First-principles data

With r2SCAN meta-GGA, we obtain for RbAl(SeO3)(SeO4) (R-3m) a shortest Se–O bond length of 1.61 Å, a shortest Al–O bond length of 1.85 Å and a shortest Rb–O bond length of 3.12 Å.

Calculations on YPdCuGa2 (I-4m2) with r2SCAN meta-GGA yield a worst-axis ρ_0λ of 11.2 ×10⁻¹⁶ Ω m².

With r2SCAN meta-GGA, we obtain for BaYb2O4 (Pnma) an average QTAIM charge of Ba of 1.51 e, an average QTAIM charge of Yb of 2.11 e and an average QTAIM charge of O of -1.43 e.

Calculations on NaSrRu2O8 (I-4) with r2SCAN meta-GGA yield a cell volume per atom of 14.1 Å³/atom.